HSE predicts that a neutral selenium vacancy (site 2 of 2) in Pd$_{3}$Se$_{4}$ (palladium selenide) in R$\bar{3}$m (palladium-rich, 28 atoms/cell) (remark: doubtful: it includes the strain energy of another functional's geometry) has a formation enthalpy of 0.04 eV.
TM gives a neutral gold vacancy in Mg-Pt-Pd-Au compound Mg$_{4}$Pt$_{2}$PdAu in R$\bar{3}$m (32-site supercell, all Δμ = 0 relative to the elemental phases) (remark: doubtful: it includes the strain energy of another functional's geometry) a formation enthalpy of 1.09 eV.
GGA-PBEsol predicts that a neutral nitrogen vacancy (next to 2 Ge and 2 Si) in SnGe$_{2}$Si$_{3}$N$_{8}$ in Imm2 (28-site supercell, all Δμ = 0 relative to the elemental phases) has a formation enthalpy of 3.86 eV.
GGA-PBEsol predicts that a neutral antimony vacancy in BaMg$_{2}$Sb$_{2}$ (barium magnesium antimonide) in I4/mmm (45-site supercell, all Δμ = 0 relative to the elemental phases) has a formation enthalpy of 2.30 eV.